With HSE06-D3(BJ)//r2SCAN+rVV10, we obtain for the reaction Zr* + 4 F* + 2 Htfac(g) → Zr vacancy + ZrF2(tfac)2(g) + 2 HF(g) (tfac = trifluoroacetylacetonate) at a top Zr atom (originally bonded to 6 F; already out on the surface, 6.4 Å from its lattice site) on m-ZrO2(-111) fluorinated to 18.0 F per nm² (rebuilt surface, 1.33 nm² simulation cell) (remark: r2SCAN+rVV10 missed its lab check on which materials etch; the surface has many rebuilt forms, and lower ones may exist; the surface is metastable, as it has a lower form) an overall reaction energy per atom removed of 2.09 eV.
Calculations on the reaction Zr* + 4 F* + 3 HBr(g) → Zr vacancy + ZrFBr3(g) + 3 HF(g) at a top Zr atom (originally bonded to 6 F) on amorphous ZrF4 (1.39 nm² cell) with rev-vdW-DF2//r2SCAN+rVV10 (remark: r2SCAN+rVV10 missed its lab check on which materials etch; one site of one small amorphous model) yield an overall reaction energy per atom removed of 3.05 eV.
With r2SCAN+rVV10, we obtain for the reaction Y* + 3 HCl(g) + N2H4(g) → Y vacancy holding 3 H + YCl3(N2H4)(g) at a top Y atom (originally bonded to 5 O) on clean (111) surface of bixbyite Y2O3 (in-plane supercell area: 1.94 nm2) (remark: not checked against measurements) an overall reaction energy per atom removed of -1.76 eV.